LAK on r2SCAN geometries run on InGaZnO4 quenched into the amorphous state at 3 K ps⁻¹, O atom (bonded to 2 In, 1 Ga and 1 Zn; 3.87 Å from the defect) at an O vacancy holding one H (charge -1; as H on metal; the missing O was bonded to 1 In, 1 Ga and 2 Zn; nearest metals Zn at 1.6 Å, Zn at 1.9 Å, Ga at 2.2 Å, In at 2.6 Å and Ga at 3.0 Å) (remark: such values missed their lab check; a learned potential made the glass; metals trap two of the electrons, and in HSE06 such forms are almost never as stable as charge +1) finished: C_Q(¹⁷O) = -2.36 MHz